crystal  symmetry  system  method  remark  result
Ni3Ta  -  thin (0001)-oriented layer, roughly 13 Å in thickness, outermost Ni sites occupied by Co  HSE06  doubtful: the result may owe much to the strain of another method's geometry  DOS within ~0.2 eV of EF 0.262 states/eV per atom; electron spin polarization in an energy window around EF 4.35 %
Y5ZrN6  C2/m  (010) surface, 15.3 Å film  TASK  -  DOS within ~0.2 eV of EF 0.181 states/eV per atom
Al5Co2Ni  I4mm, tetragonal  (1 0 0) slab, 7.9 Å thick film  PBEsol  -  DOS within ~0.2 eV of EF 0.556 states/eV per atom
Cu3SbTe4  I-42m, tetragonal  (1 0 0) slab, 15.1 Å thick film  r²SCAN+rVV10  -  DOS within ~0.2 eV of EF 0.480 states/eV per atom
CuMg4Rh  I422, tetragonal  (1 0 0) slab, 9.5 Å thick film  rMS-RPBEl  -  DOS within ~0.2 eV of EF 0.402 states/eV per atom
FeIr3Ru  -  thin (001)-oriented layer, around 10 Å in thickness, indices relative to the ordered structure's axes, outermost Ir exchanged for Co  BEEF-vdW  -  DOS within ~0.2 eV of EF 1.428 states/eV per atom; electron spin polarization in an energy window around EF -4.35 %; maximum local spin moment 2.128 Bohr magnetons
MgAg2Cu  I-4m2  (100) surface, 9.8 Å film  v2-sregTM  -  DOS within ~0.2 eV of EF 0.366 states/eV per atom
CeGeTi  P4/nmm, tetragonal  (1 0 0) slab, 4.0 Å thick film  GAM  -  DOS within ~0.2 eV of EF 3.840 states/eV per atom; electron spin polarization in an energy window around EF 72.17 %; maximum local spin moment 1.417 Bohr magnetons